Simulation summary

DFT (r2SCAN) predicts that the H_{i}^{×} defect in C15 MgZn2 (Fd-3m) (24-atom cell) has a largest atomic shift in the host crystal of 0.092 angstrom.
DFT-LDA gives the N_{i}^{×} defect in NbW2C2N (P3m1) (24-atom cell) a largest atomic shift in the host crystal of 0.494 angstrom.
DFT (r2SCAN) gives the Ga_{i}^{×} defect in InGa4N5 (I-4) (30-atom cell) a largest atomic shift in the host crystal of 1.185 angstrom.
DFT (PBE) predicts that the O_{i}^{×} defect in TiN (titanium nitride) (32-atom cell) has a largest atomic shift in the host crystal of 0.302 angstrom.
DFT (PBEsol) gives a neutral S interstitial in CdZnS2 (P3m1) (32-atom cell) a largest atomic shift in the host crystal of 1.132 angstrom.
DFT (r2SCAN) gives the N_{i}^{×} defect in NiCuAl (P3m1) (27-atom cell) a largest atomic shift in the host crystal of 0.142 angstrom.
DFT (PBEsol) predicts that the O_{i}^{×} defect in rutile-type silica (24-atom cell) has a largest atomic shift in the host crystal of 0.583 angstrom.
DFT (PBEsol) predicts that a neutral vanadium interstitial in Rb4GaVF12 (P-3m1) (36-atom cell) has a largest atomic shift in the host crystal of 3.007 angstrom.
DFT (r2SCAN) gives a neutral B interstitial in HfNbC2 (P4/mmm) (32-atom cell) a largest atomic shift in the host crystal of 0.491 angstrom.
DFT (r2SCAN) predicts that the H_{i}^{×} defect in cubic spinel cadmium indate (28-atom cell) has a largest atomic shift in the host crystal of 0.378 angstrom.
DFT (PBE) predicts that the H_{i}^{×} defect in NiAg2Al3 (P4/mmm) (24-atom cell) has a largest atomic shift in the host crystal of 0.134 angstrom.
DFT (PBEsol) predicts that a neutral Sn interstitial in Sn3Ge2SiN8 (Pm) (28-atom cell) has a largest atomic shift in the host crystal of 0.567 angstrom.
DFT (PBEsol) predicts that the H_{i}^{×} defect in rock-salt cesium fluoride (32-atom cell) has a largest atomic shift in the host crystal of 0.970 angstrom.
DFT (PBE) gives the N_{i}^{×} defect in InN (indium nitride) (36-atom cell) a largest atomic shift in the host crystal of 0.663 angstrom.
DFT (PBE) predicts that a neutral O interstitial in Li16Nb2N8O (R-3) (27-atom cell) has a largest atomic shift in the host crystal of 0.602 angstrom.
rev-vdW-DF2 predicts that the Br_{i}^{×} defect in FeBr3 (iron(III) bromide) (R-3) (32-atom cell) has a largest atomic shift in the host crystal of 1.267 angstrom.
PBE+D3(BJ) predicts that the O_{i}^{×} defect in MgSn3Zn2O6 (Pm) (24-atom cell) has a largest atomic shift in the host crystal of 1.713 angstrom.
DFT (PBE) gives the Ti_{i}^{×} defect in TiWN (P31m) (27-atom cell) a largest atomic shift in the host crystal of 0.586 angstrom.
DFT (r2SCAN) gives the Mg_{i}^{×} defect in Cd3MgSe4 (R-3m) (32-atom cell) a largest atomic shift in the host crystal of 0.405 angstrom.
DFT (r2SCAN) predicts that a neutral H interstitial in LiGaSiO4 (C2/m) (28-atom cell) has a largest atomic shift in the host crystal of 0.475 angstrom.
DFT (PBEsol) predicts that the H_{i}^{×} defect in WIrO4 (Cmmm) (24-atom cell) has a largest atomic shift in the host crystal of 0.332 angstrom.
DFT (r2SCAN) predicts that the F_{i}^{×} defect in NaAuF4 (sodium tetrafluoroaurate) (I4/mcm) (24-atom cell) has a largest atomic shift in the host crystal of 0.218 angstrom.
DFT (PBEsol) predicts that the N_{i}^{×} defect in alpha-germanium nitride (28-atom cell) has a largest atomic shift in the host crystal of 0.579 angstrom.
DFT (PBE) predicts that the Cu_{i}^{×} defect in GaBP2 (R3m) (under +1.6% of biaxial strain in the (0001) plane ({111} on the underlying cubic axes), 28-atom cell) has a largest atomic shift in the host crystal of 0.509 angstrom.
DFT (PBE) predicts that the O_{i}^{×} defect in Cu (copper) (27-atom cell) has a largest atomic shift in the host crystal of 0.166 angstrom.
DFT (PBEsol) gives the Si_{i}^{×} defect in GeSi4 (Cm) (30-atom cell) a largest atomic shift in the host crystal of 0.130 angstrom.
DFT (r2SCAN) predicts that a neutral H interstitial in TaWMoSi6 (Cm) (27-atom cell) has a largest atomic shift in the host crystal of 0.121 angstrom.
DFT (PBEsol) gives the In_{i}^{×} defect in InAlN2 (P3m1) (under +1.6% of biaxial strain in the (0001) plane (on the ordered crystal's own axes), 36-atom cell) a largest atomic shift in the host crystal of 0.727 angstrom.
DFT (PBEsol) gives the O_{i}^{×} defect in InGa2Al3N6 (Cm) (36-atom cell) a largest atomic shift in the host crystal of 0.665 angstrom.
PBE+D3(BJ) predicts that a neutral Cu interstitial in WMoS4 (P-6m2) (24-atom cell) has a largest atomic shift in the host crystal of 0.213 angstrom.
DFT (PBEsol) predicts that the H_{i}^{×} defect in MgO (magnesium oxide) (54-atom cell) has a largest atomic shift in the host crystal of 0.102 angstrom.
DFT (PBE) gives a neutral Mg interstitial in cubic perovskite RbMgF3 (Pm-3m) (35-atom cell) a largest atomic shift in the host crystal of 1.160 angstrom.